crystal  symmetry  system  method  remark  result
TiRh2Al  I4/mmm  neutral rhodium vacancy, 32-atom cell, from the pure elements  PET-OMAD-S (machine-learned potential)  -  defect formation energy 2.52 eV
Co5RuGe2Si  Amm2  -  PBEsol  -  net moment 0.56 μB/atom
SrPtGa2Si  Fmm2  -  LDA  -  density of states within about 0.4 eV of the Fermi level 0.411 states/eV per atom
MgCd2Te2Se  P1  -  HSE06  -  mean electron mass 0.14 m_e
Mg2HfPt3  P-3m1  (10-10) facet, 11.8 Å film  r2SCAN  -  mean distance to the nearest neighbour 2.670 Å; distance between the film's outermost nuclei 10.46 Å; shortest distance between two atoms 2.554 Å
VNiSi  P3m1  aluminum on the silicon site (next to 4 Ni and 6 V), 1 in 12  PBEsol  -  density of states within about 0.4 eV of the Fermi level 0.732 states/eV per atom; spin polarisation near the Fermi level -0.83 %; net spin moment of the cell 3.384 μB; largest spin moment on one atom 0.403 μB
CaTaN2  R-3m  (10-10) facet, 5.4 Å film  rev-vdW-DF2  -  density of states within about 0.2 eV of the Fermi level 0.354 states/eV per atom
CsRbIn2As2O  Cm  -  PBEsol  -  elastic Debye temperature 195.9 K
L12 AuCu3  Pm-3m  calcium on the copper site, 1 in 24  HISS  -  density of states within about 0.4 eV of the Fermi level 0.235 states/eV per atom
CuAuSn  F-43m  (110) surface, 8.6 Å film  TM  doubtful: it includes the strain energy of another functional's geometry  surface energy 1.05 J/m2
AuSbTe2  Cmmm  neutral native gold interstitial, 32-atom cell, from the pure elements  PBEsol  -  defect formation energy 1.33 eV
Ta7WC4  Pm  molybdenum on the tantalum site (site 5 of 7), 1 in 14  HSE06  -  density of states within about 0.4 eV of the Fermi level 0.282 states/eV per atom
alpha-MoO3  Pnma  gadolinium on the molybdenum site, 25% Gd  rVV10  -  net spin moment of the cell 6 μB; largest spin moment on one atom 6.795 μB
Ba2Au6ZnGa  R-3m  -  optB88-vdW  -  density of states within about 0.4 eV of the Fermi level 0.387 states/eV per atom
CdZn4Se3Te2  Imm2  (010) facet, 8.4 Å film  N12-SX  -  calculated smallest direct gap 2.170 eV
KBaSb  F-43m  -  HSE06  -  calculated widest gap near the Fermi level 1.836 eV; calculated gap between filled and empty levels 1.836 eV